formula  symmetry  system  method  result
GeSb2S4  -  freestanding sheet  HSE06@PBE  computed E_gap 0.56 eV
BiSbSe2Te  R3m, No. 160  -  SevenNet-l3i5+D3(BJ) (machine-learned potential)  enthalpy of formation -0.27 eV atom⁻¹